First-principles data

BiSb3O2S4 [Cm]; WC; mixing enthalpy with respect to C2/m Bi2OS2 and C2/m Sb2OS2 9.141 meV atom⁻¹
BiSbOS2 [Cm]; DFT-r2SCAN; mixing enthalpy with respect to C2/m Bi2OS2 and C2/m Sb2OS2 -2.786 meV atom⁻¹